Calculations on KRbNiO2 [Cmcm] with PBE yield a longitudinal speed of sound in a polycrystal of 3.632 km/s, a transverse speed of sound in a polycrystal of 1.988 km/s and an elastic Debye temperature of 234.5 K.
As measured, InN (P63mc) has a Debye temperature of 660 K (298 K). With PW91, we obtain for rock-salt InN [Fm-3m] (remark: doubtful) a longitudinal speed of sound in a polycrystal of 5.902 km/s, a transverse speed of sound in a polycrystal of 3.373 km/s and an elastic Debye temperature of 475.2 K.
Experimentally, BaSnO3 (Pm-3m) has a longitudinal speed of sound of 6.373 km/s (ceramic, 95% dense, ultrasonic pulse-echo), a transverse speed of sound of 3814 m/s (ceramic, 95% dense, ultrasonic pulse-echo) and a Debye temperature of 522 K (ceramic, from elastic constants, 95% dense, ultrasonic pulse-echo). With PET-OMAD-S+D3(BJ) (machine-learned potential), we obtain for cubic barium stannate [Pm$\bar{3}$m, No. 221] a longitudinal speed of sound in a polycrystal of 6.316 km/s, a transverse speed of sound in a polycrystal of 3.706 km/s and an elastic Debye temperature of 510.4 K.
Calculations on Ga6As5N [P31m] with MACE-MPA-0+D3(BJ) (machine-learned potential) yield a longitudinal speed of sound in a polycrystal of 4.534 km/s, a transverse speed of sound in a polycrystal of 2.438 km/s and an elastic Debye temperature of 295.9 K.
Calculations on GaAl3Sb2As2 [Pm] with LDA yield a longitudinal speed of sound in a polycrystal of 5.003 km/s, a transverse speed of sound in a polycrystal of 2.841 km/s and an elastic Debye temperature of 321.0 K.
Calculations on Si$_3$Ge$_3$N$_8$ [C2, No. 5] with SevenNet-0 (machine-learned potential) yield a longitudinal speed of sound in a polycrystal of 8.974 km/s, a transverse speed of sound in a polycrystal of 4.970 km/s and an elastic Debye temperature of 749.9 K.
As measured, AlAs (F-43m) has a longitudinal speed of sound of 5.7 km/s (approximate, derived from GaAs/AlAs superlattice line frequencies with elastic model, along growth axis, Raman folded acoustic phonons) and a Debye temperature of 417 K (cubic, 300 K). Calculations on zinc-blende AlAs [F-43m] with LDA yield a longitudinal speed of sound in a polycrystal of 5.862 km/s, a transverse speed of sound in a polycrystal of 3.311 km/s and an elastic Debye temperature of 387.6 K.
With GFN1-xTB (tight binding), we obtain for Sn2SiGe [Imm2] a longitudinal speed of sound in a polycrystal of 4.319 km/s, a transverse speed of sound in a polycrystal of 2.078 km/s and an elastic Debye temperature of 229.6 K.
With PET-MAD-S 1.6 (machine-learned potential), we obtain for In$_2$AlGaAs$_3$Sb [Pmm2, No. 25] a longitudinal speed of sound in a polycrystal of 4.321 km/s, a transverse speed of sound in a polycrystal of 2.408 km/s and an elastic Debye temperature of 266.1 K.
Calculations on Li2AsPSe4 [P1] with PBE yield a longitudinal speed of sound in a polycrystal of 3.061 km/s, a transverse speed of sound in a polycrystal of 1.851 km/s and an elastic Debye temperature of 216.1 K.
Calculations on In$_3$GaSb$_4$ [P$\bar{4}$3m, No. 215] with PET-MAD-S 1.6 (machine-learned potential) yield a longitudinal speed of sound in a polycrystal of 3.610 km/s, a transverse speed of sound in a polycrystal of 1.980 km/s and an elastic Debye temperature of 204.0 K.
In the lab, C (Fd-3m) shows a longitudinal speed of sound of 18000 m/s, or 18 km/s (diamond, average value), a transverse speed of sound of 12.8 km/s (diamond) and a Debye temperature of 1860 K (diamond, approximate value). With PBEsol, we obtain for cubic diamond (carbon) a longitudinal speed of sound in a polycrystal of 18.02 km/s, a transverse speed of sound in a polycrystal of 12.18 km/s and an elastic Debye temperature of 2227 K.
With AM05, we obtain for CuAg3Br4 [P-43m] a longitudinal speed of sound in a polycrystal of 2.760 km/s, a transverse speed of sound in a polycrystal of 0.881 km/s and an elastic Debye temperature of 98.19 K.
With PBE, we obtain for RuRhCo$_2$ [P4/mmm, No. 123] a longitudinal speed of sound in a polycrystal of 6.194 km/s, a transverse speed of sound in a polycrystal of 3.517 km/s and an elastic Debye temperature of 502.9 K.
Experiment gives Mg2Ge (Fm-3m) a Debye temperature of 363 K (300 K). Calculations on antifluorite Mg2Ge [Fm-3m] with PBE yield a longitudinal speed of sound in a polycrystal of 5.940 km/s, a transverse speed of sound in a polycrystal of 3.752 km/s and an elastic Debye temperature of 438.8 K.
Calculations on Zn$_2$ScGa$_3$O$_8$ [R$\bar{3}$m, No. 166] with PBE yield a longitudinal speed of sound in a polycrystal of 6.854 km/s, a transverse speed of sound in a polycrystal of 3.641 km/s and an elastic Debye temperature of 542.5 K.
With PET-OMat-S (machine-learned potential), we obtain for GaAl$_5$AsP$_5$ [Pmm2, No. 25] a longitudinal speed of sound in a polycrystal of 7.037 km/s, a transverse speed of sound in a polycrystal of 4.035 km/s and an elastic Debye temperature of 481.5 K.
Calculations on Cs$_3$RbBr$_2$I$_2$ [I4mm, No. 107] with PBEsol yield a longitudinal speed of sound in a polycrystal of 2.346 km/s, a transverse speed of sound in a polycrystal of 1.329 km/s and an elastic Debye temperature of 127.6 K.
Calculations on Sc$_3$Al$_2$InN$_6$ [Pmm2, No. 25] with PBEsol yield a longitudinal speed of sound in a polycrystal of 8.909 km/s, a transverse speed of sound in a polycrystal of 5.278 km/s and an elastic Debye temperature of 793.6 K.
With PBEsol, we obtain for Li$_3$Al$_2$GaO$_6$ [C2/m, No. 12] a longitudinal speed of sound in a polycrystal of 8.275 km/s, a transverse speed of sound in a polycrystal of 4.941 km/s and an elastic Debye temperature of 803.4 K.
With SevenNet-l3i5 (machine-learned potential), we obtain for Al$_5$InAs$_4$Sb$_2$ [C222, No. 21] a longitudinal speed of sound in a polycrystal of 4.715 km/s, a transverse speed of sound in a polycrystal of 2.447 km/s and an elastic Debye temperature of 272.0 K.
As measured, Nb (Im-3m) has a longitudinal speed of sound of 5.07 km/s, a transverse speed of sound of 2.1 km/s (polycrystal, 293 K) and a Debye temperature of 277 K (calorimetric, low-temperature specific heat). With PBE, we obtain for niobium [Im$\bar{3}$m, No. 229] a longitudinal speed of sound in a polycrystal of 4.971 km/s, a transverse speed of sound in a polycrystal of 1.831 km/s and an elastic Debye temperature of 234.7 K.
As measured, InAs (F-43m) has a longitudinal speed of sound of 4.28 km/s, a transverse speed of sound of 2.35 km/s and a Debye temperature of 249 K (bulk value). Calculations on zincblende indium arsenide [F$\bar{4}$3m, No. 216] with PET-OMat-S (machine-learned potential) yield a longitudinal speed of sound in a polycrystal of 3.974 km/s, a transverse speed of sound in a polycrystal of 2.219 km/s and an elastic Debye temperature of 237.5 K.
With SevenNet-l3i5 (machine-learned potential), we obtain for In$_2$Ga$_4$AsP$_5$ [Cm, No. 8] a longitudinal speed of sound in a polycrystal of 4.987 km/s, a transverse speed of sound in a polycrystal of 2.863 km/s and an elastic Debye temperature of 332.5 K.